Calculated properties

| formula | space group | system | functional | remark | result |
|---|---|---|---|---|---|
| Nb3Ta3PtAl | R3, #146 | using the Nb3Mo3PtAl cell parameters | SCAN | - | density of states within about 0.2 eV of the Fermi energy 1.165 states/eV per atom |
| HfTaSi | Pnma, #62 | - | DFT-PBEsol | - | compression modulus 182 GPa |
| TiSe2 | - | freestanding sheet, using the SnSe2 cell parameters | DFT-PBEsol | - | mean nearest-neighbour distance 2.604 Å; thickness t measured between outermost atomic centres 2.798 Å; average nearest-neighbor distance at the 6-coordinate Ti site 2.604 Å |
| Te3MoO12 | Pmm2 | - | DFT (LDA) | - | density of states within about 0.4 eV of the Fermi energy 0.193 states/eV per atom |
| MgCdCl4 | - | freestanding sheet, uniaxial strain of +4% in the sheet plane, transverse to the shortest primitive vector, no Poisson relaxation | DFT-PBEsol | - | mean nearest-neighbour distance 2.547 Å; thickness t measured between outermost atomic centres 2.775 Å; min. Cl–1NN distance 2.521 Å; maximum first-shell Cl–neighbour separation r_max 2.679 Å |
| Pb4SeSTe2 | P2/m, #10 | - | WC | doubtful | conduction-band effective mass 0.13 m_e |
| Tl2FBr | P4/mmm, #123 | - | r²SCAN+rVV10 | - | conduction-band effective mass 0.41 m_e |
| RbO | F-43m, #216 | - | WC | - | mean atomic volume 29.9 Å³ per atom |
| CdHg2ZnTe4 | Pmm2, #25 | uniaxial [001] strain of +2.4% | LAK | - | computed energy gap 0.38 eV |
| PdCo | P-3m1, #164 | - | DFT-PBEsol | - | D_calc 10.82 g cm⁻³; mean nearest-neighbour distance 2.490 Å; lattice constant a 2.641 Å; c-axis length 8.400 Å; average nearest-neighbor distance at the 12-coordinate Co site 2.566 Å |
| Cd2SnSe2Te | I4/mmm | - | MACE-MPA-0 (machine-learned potential) | - | formation energy per atom -0.38 eV atom⁻¹ |
| HfZrN2 | P4/mmm, #123 | using the HfTiN2 cell parameters | DFT-PBE | - | mean nearest-neighbour distance 2.202 Å; average nearest-neighbor distance at the 6-coordinate Zr site 2.208 Å |
| CeFeCoGe2 | I-4m2 | - | DFT-PBEsol | - | computed energy gap 0.00 eV |
| Al2PAs | R3m, #160 | - | PBE+D3 | - | reciprocal of the direction-averaged inverse hole effective mass 0.283 m_e |
| CoB | Cmcm, #63 | uniaxial [100] strain of -1.2% | DFT-PBE | without LO-TO splitting | ω_max(Γ) 673 cm^-1 |
| MnMoGa2 | P2_1/m, #11 | - | DFT-PBE | - | D_calc 8.220 g cm⁻³; mean nearest-neighbour distance 2.586 Å; lattice constant a 5.627 Å; b-axis length 3.516 Å; c-axis length 6.411 Å; cell angle beta (conventional cell) 112.4 degrees |
| BaSrHf2O6 | P4/mmm, #123 | ordered P4/mmm structure with 33% unlike-atom pairs | SCAN | doubtful: it includes the strain energy of another functional's geometry | energy relative to the ordered Fm-3m structure -4.774 meV atom⁻¹ |
| Mg2HfSnO6 | R3 | - | DFT-PBE | - | formation energy per atom -2.59 eV atom⁻¹ |
| Zn | P6/mmm, #191 | - | DFT-PBEsol | doubtful | mean Fermi speed 12.61 10⁵ m/s |
| SnS | - | sheet, on the lattice of PbS | HSE06@PBE | - | computed energy gap 1.82 eV |
| Hf2CN | R-3m, #166 | uniaxial [0001] strain of +0.75% | SevenNet-l3i5 (machine-learned potential) | - | strain energy 0.690 meV atom⁻¹; tension-positive uniaxial stress 2.439 GPa |
| ThFe2H2 | P6/mmm, #191 | - | PET-OMat-S (machine-learned potential) | - | elastic stiffness coefficient c44 59.66 GPa; isotropic Poisson ratio (VRH) 0.288; aggregate compressional wave velocity V_P 4.286 km s⁻¹; v_t (polycrystal) 2.340 km s⁻¹; θ_D^el 343.1 K |
| Nb3WO8 | C2/m, #12 | - | DFT-PBEsol | - | formation energy per atom -2.42 eV atom⁻¹ |
| MoSnTe4 | P3m1, #156 | - | DFT (LDA) | - | density of states within about 0.2 eV of the Fermi energy 0.651 states/eV per atom |